First-principles data

When HfCl4 adsorbed on a full inhibitor layer of pentanenitrile (bound by BuCN → C5H8N* + ½ H2; 2.5 per nm²), less one molecule per cell, on bare ruthenium(0001) (1.57 nm² cell, gas at 10 Pa) is calculated with transition-state theory on optB88-vdW//r2SCAN+rVV10 (remark: not checked against measurements; with estimated vibrations), the log10 θ_mol,eq (fractional, non-reactive) at 250 °C is 0.0.